Q: What does r2SCAN+rVV10 give for one He atom in Zr2Al2O7 with an amorphous structure (at rest in the lowest-energy site of one cell, centered 2.29 Å from the nearest atom of the pristine glass, shortest contact He–O 2.38 Å) (remark: a learned potential made the glass)?
A: The Bader charge on He is -0.03 e, the largest atomic displacement u_max (glass atoms only) is 0.11 Å and the energy cost of deforming the glass is 0.02 eV.